Calculated properties

Crystal & Symmetry & Case & Method & Remark & Result \\
\hline
reaction Ru(C6H6)(chd)* → Ru(cyclo[CCHCHCHCHCH])(chd)* + H* on Ru(0001) precovered with 7.5 O per nm² & - & 1.59 nm² cell, chd: 1,3-cyclohexadiene & rev-vdW-DF2 & this method missed its lab check on clean surfaces' barriers; the barrier may be too high, as the path starts above the reactants' lowest state & forward barrier E$_{a}$,fwd, referenced to the adsorbed reactant 0.91 eV; transition-state energy relative to that on the clean surface, both referenced to the gas phase 0.55 eV \\
bilayer of a-Al$_{2}$O$_{3}$ on top of a-InGaZn$_{4}$O$_{7}$ & - & O atom (bonded to 3 Al at 1.77 to 1.85 Å; 1.6 Å into the amorphous Al2O3 from the interface) in a stack & r2SCAN ΔSCF on HSE06 geometries & atoms' shifts narrowly missed their lab check; one small model of the interface; includes this model's interface dipole & ΔBE(O 1s) vs. the amorphous InGaZn$_{4}$O$_{7}$ interior mean 0.21 eV \\
Mo(110) with half a monolayer of O adsorbed at three-fold hollows in a (2×1) pattern & - & O atom (bonded to H and C; donating an H bond to O) of intact adsorbed CF3COOH, surface coverage 0.89 nm⁻² & RPBE ΔSCF on r2SCAN+rVV10 geometries & not checked against measurements; at best metastable, as a reacted form is lower & oxygen 1s binding energy plus the work function of the adsorbate-free surface, relative to the 1s binding energy of oxygen bonded to hydrogen and carbon in CF$_{3}$COOH vapor -3.21 eV \\
AlMe2(OiPr) adsorbed on bare Ni(111) & - & coverage 1.20 per nm², reacted: split into AlC4H10O (on Ni) and CH3 (on Ni), 1 Al-C bond opened & vdW-DF2 & the same calculation in r2SCAN+rVV10 missed its lab check; counts from the monomer, though the vapour can be largely dimers; other products may be lower & reactive adsorption energy from the gas (negative if exothermic) -0.98 eV \\
gas-phase DEA reaction GaCl$_{2}$Br + e⁻ → GaClBr⁻ + Cl & - & - & PBE0-D3(BJ)//ωB97X-D3(BJ) & not checked against measurements & thermodynamic threshold energy at 0 K 1.01 eV \\
CHCHCHC adsorbed on Si-terminated HfSi(210) (axes b < c < a) & - & - & RPBE//rev-vdW-DF2 & the same calculation in rev-vdW-DF2 missed its lab check & reaction energy of formation from gaseous CH$_{4}$ and gaseous H$_{2}$ 5.49 eV \\
amorphous In-Zn-O with In:Zn = 1:5 & - & Zn atom (bonded to 4 O; 2.61 Å from the defect) at an O vacancy holding one H (charge +1; as H on metal; the missing O was bonded to 1 In and 4 Zn; nearest metals Zn at 1.8 Å, Zn at 2.2 Å, In at 2.2 Å, Zn at 2.6 Å and Zn at 2.7 Å) & r2SCAN meta-GGA & such values missed their lab check; a learned potential made the glass & ⁶⁷Zn NQCC (C_Q) 31.0 MHz; η$_{Q}$ 0.66 \\
α-Al$_{2}$O$_{3}$ & - & N-for-O substitution adjacent to a vacancy on the O sublattice, charge 0, spin 1/2, about C1 symmetry, nucleus: Al with 5 O at 1.87 to 2.04 Å and 1 N at 1.88 Å, 5.76 Å from the atom with the most spin & HSE06 hybrid DFT & - & e²qQ/h of ²⁷Al -7.21 MHz; quadrupolar asymmetry parameter η$_{Q}$ 0.48; net unpaired spin inside the atomic Voronoi polyhedron 0.009 electrons; PAW-sphere s spin population of the atom 0.003 electrons; spin-up minus spin-down p occupation in the atom's PAW sphere 0.003 electrons; d-projected spin magnetization within the atom's PAW sphere 0.001 electrons \\
electron-impact dissociative attachment of MoH$_{2}$F gas forming MoHF and H⁻ & - & - & PBE0-D3(BJ)//ωB97X-D3(BJ) & not checked against measurements & thermodynamic threshold energy at 0 K 1.89 eV \\
w-AlN & - & Si-for-Al substitution, M$_{tot}$ = 1 μ_B at q = 0, M$_{tot}$ = 0 μ_B at q = -1 & HSE06 hybrid DFT & one charge is never the lowest (negative U); from an extrapolated curve; such barriers missed their lab check, and real ones can be far lower & nonradiative electron capture barrier in the Marcus approximation, charge state 0 before capture 0.30 eV; ΔE$_{b}$ for h⁺ capture (Marcus), initial charge state -1 2.17 eV \\
Cu & Fm$\bar{3}$m, #225 & freestanding 2.27-nm-thick (111)-oriented thin film, 11 monolayers, 300 K, transport along [10$\bar{1}$] & r2SCAN meta-GGA & not checked against measurements & ballistic conductance normalised to width 34.6 G₀/nm; Sharvin conductance per unit cross section G$_{Sh}$/A 1.18 ×10¹⁵ S/m²; (G$_{bal}$/A)/(G$_{bal}$/A)_bulk 1.01; relative conductivity σ/σ$_{bulk}$ (constant-τ approximation, same τ for both) 0.945 \\
SiH3(NEt2) adsorbed on bare CoSi2(111), ending in a Si-Co-Si trilayer & - & molecular adsorption, coverage 0.91 nm⁻² & r2SCAN+rVV10 & at best metastable, as a reacted form is lower in r2SCAN+rVV10 & net Bader charge of the adsorbate -0.06 e; work function change upon adsorption -1.38 eV \\
a parallel bilayer of H-MoTe2 with its upper layer shifted 1/6 of the cell's long diagonal from AbA AbA stacking & - & at -4% biaxial strain, sites lettered from the bottom, anions in capitals, AbA BcB is at 1/3 & r2SCAN+rVV10 & not checked against measurements & ΔE$_{tot}$ w.r.t. AbA BcB stacking 43.35 meV per unit cell; interlayer distance between facing atomic planes 4.007 Å; Δφ (electrostatic potential in vacuum, above minus below) -5.3 mV \\
SiMe2(NMe2)2 adsorbed on bare NiAl(110) & - & molecular adsorption, coverage 1.08 nm⁻² & vdW-DF2 & the same calculation in r2SCAN+rVV10 missed its lab check & adsorbate binding energy E$_{b}$ (more negative = stronger binding) -0.58 eV \\
amorphous In-Ga-Zn oxide (In:Ga:Zn = 2:2:1) & - & O atom (bonded to 2 In and 1 Ga at 1.80 to 2.15 Å), defect-free, quenched sample 6 & r2SCAN meta-GGA & such values missed their lab check; a learned potential made the glass & ¹⁷O C_Q 5.27 MHz; η$_{Q}$ 0.39 \\
tetragonal P42/nmc HfO$_{2}$ with Sc substituting 6.25% of the cation sites and charge-compensating vacancies on 1.56% of the O sites & - & in-plane cell vectors of the polar phase's (001) plane scaled by -3% biaxial strain, own orientation of lowest energy, one special quasi-random Hf$_{30}$Sc$_{2}$O$_{63}$ cell & r2SCAN+rVV10 & - & cell volume divided by the number of cation sites 32.06 Å^3; σ$_{in}$-plane, mean (+ tensile, − compressive) -9.7 GPa \\
a 4-layer stack of MoS2 in AbA BcB CaC AbA stacking & - & sites lettered from the bottom, anions in capitals & rev-vdW-DF2 with spin-orbit coupling & not checked against measurements & V_2 − V_1 (mean electrostatic potential at each layer's atoms, layers numbered from the bottom) -52.8 mV; V_3 − V_2 (mean electrostatic potential at each layer's atoms, layers numbered from the bottom) -63.1 mV; V_4 − V_3 (mean electrostatic potential at each layer's atoms, layers numbered from the bottom) -71.2 mV \\
the reaction CHCHCHCHC* → CHCHCHC* + CH* on Al/Rh-terminated RhAl(110) & - & - & rev-vdW-DF2 & this method missed its lab check & forward barrier E$_{a}$,fwd, referenced to the adsorbed reactant 1.54 eV \\
gas-phase DEA reaction TiOBr + e⁻ → TiO⁻ + Br & - & - & CCSD(T)//ωB97X-D3(BJ) & not checked against measurements; some of this molecule's thresholds have a large triples correction & thermodynamic threshold energy at 0 K 2.70 eV \\
electron-induced dipolar dissociation of gaseous PH$_{2}$(OH) into PH$_{2}$⁺ and OH⁻ & - & - & B2GP-PLYP-D3(BJ)//ωB97X-D3(BJ) & not checked against measurements & thermodynamic threshold energy at 0 K 11.76 eV \\
gas-phase dissociative electron attachment e⁻ + GeHMe2 → GeMe2 + H⁻ & - & - & B2GP-PLYP-D3(BJ)//ωB97X-D3(BJ) & not checked against measurements; a structure keeps a stray imaginary mode & thermodynamic threshold energy at 0 K 1.75 eV \\
gas-phase reaction Al(C2H5)2(hfac) → Al(CF2C(O)CHC(CF3)O)(C2H5) + CH3CH2F & - & hfac: hexafluoroacetylacetonate & ωB97M-V//PBE0-D3(BJ) & not checked against measurements & ΔH$_{r}$(T = 298 K) 112.6 kJ/mol \\
NiPdP & P$\bar{6}$2m, #189 & r2SCAN-optimized geometry & PBEsol + Boltzmann transport with a constant mean free path & the same calculation in r2SCAN missed its lab check; a component's sign depends on the scattering that is assumed & ordinary low-field Hall coefficient R$_{H}$ for B ∥ a at 295 K (negative for electrons) 1.41 ×10⁻¹⁰ m³/C; ordinary Hall coefficient R$_{0}$ in the low-field limit (T = 295 K, H ∥ c, negative for electrons) 1.22 ×10⁻¹⁰ m³/C; orientationally averaged weak-field ordinary Hall coefficient at 295 K 1.35 ×10⁻¹⁰ m³/C \\
gas-phase dissociation ZnCl2(SMe2) → ZnCl(SMe2) + Cl & - & - & PBE0-D3(BJ)//ωB97X-D3(BJ) & not checked against measurements & 0 K bond dissociation energy 4.53 eV \\
amorphous In-Ga-O with In:Ga = 1:2 & - & Ga atom (bonded to 4 O; 2.77 Å from the defect) at interstitial H (charge -1; as H on metal; nearest metals Ga at 1.5 Å, Ga at 2.1 Å, In at 2.8 Å, Ga at 2.8 Å and In at 2.9 Å) & r2SCAN meta-GGA & not checked against measurements; a learned potential made the glass; usually not the lowest form at this charge; without the cell's charged background, about 0.2 eV higher per unit of positive charge; with the core hole its sign may differ & initial-state Ga 1s binding energy relative to the average for gallium in the defect-free film -0.22 eV; change in the atom's initial-state Ga 1s binding energy on introducing the defect -0.17 eV \\
product complex of the gas-phase ligand exchange TiBr4 + Al(N(CH3)2)3 → Ti(N(CH3)2)Br3 + Al(N(CH3)2)2Br & - & S = 0 & ωB97X-D3(BJ) & - & S$_{rel}$ (298 K, 1 bar, separated reactants as zero) -209.2 J/(mol K); titanium–nitrogen interatomic distance for the additional bond joining the reactants 2.12 Å; Mayer bond order for the additional inter-reactant Ti-N bond 0.68; sum of Hirshfeld charges on the atoms of the first reactant -0.20 e \\
Ti impurity in the coherent twin boundary (Σ3 [1$\bar{1}$0](111) symmetric tilt) of FCC Rh & - & sitting substitutionally on Rh positions, solute excess counted as 5.33 solute atoms per nm² & r2SCAN meta-GGA & - & minimum Ti-Rh distance 2.65 Å; QTAIM (Bader) atomic charge of the Ti solute 1.54 e; segregation-induced normal expansion of the grain boundary, relative to the undecorated boundary 0.02 Å \\
gas-phase ion-pair formation e⁻ + i-C3F7I → CF3CFICF2⁺ + F⁻ + e⁻ & - & parent molecule: heptafluoro-2-iodopropane & r2SCAN-D4//ωB97X-D3(BJ) & not checked against measurements & thermodynamic threshold energy at 0 K 10.00 eV \\
SiO2 on Si3N4 & - & Si atom (bonded to 3 O at 1.61 to 1.63 Å and 1 N at 1.71 Å; 2.5 Å into the amorphous SiO2 from the interface) in a stack & HSE06 hybrid DFT & one small model of the interface & IAO atomic charge of silicon in the electronic ground state 1.79 e \\
amorphous SiO$_{2}$ with 4.1×10¹⁴ OH/cm² & - & reaction O-H* + SiMe3Cl → O-SiMe3* + HCl (SiMe3Cl = chlorotrimethylsilane), A = 1.45 nm², P = 10 Pa & transition-state theory on rev-vdW-DF2//r2SCAN+rVV10 & this method missed its lab check on sticking probabilities; one patch of a glass that a learned potential made; the slab has a lower form & Arrhenius activation energy referenced to the adsorbed state at 250 °C 1.38 eV; log10 of the first-order rate constant for reaction of the adsorbed species, in s⁻¹, at 250 °C -2.0; log10 of the backward rate constant (s⁻¹) at 250 °C -0.5; log10 of the reactive sticking probability at 250 °C -11.4 \\
reaction Co(tmeda)Cl2(g) + SiCl4(g) + 3 H2(g) → CoSi(s) + tmeda(g) + 6 HCl(g) & - & tmeda: tetramethylethylenediamine & ωB97M-V with measured sublimation enthalpies and rev-vdW-DF2's formation energy of the solid & this method missed its lab check & enthalpy of reaction at 298 K 3.17 eV \\
InGaZnO$_{4}$ & P2/m, #10 & Pt-for-Ga substitution, Ga and Zn ordered in rows, charge 0, spin 1/2, about Cs symmetry, nucleus: Zn with 4 O at 1.98 to 2.01 Å, 3.11 Å from the atom with the most spin, mean of 2 alike & PBEsol on HSE06 geometries & the isotropic part lacks core polarization & ⁶⁷Zn Fermi contact parameter a -3.89 MHz; axial hyperfine parameter b(⁶⁷Zn) (where A∥ = a + 2b) -1.22 MHz \\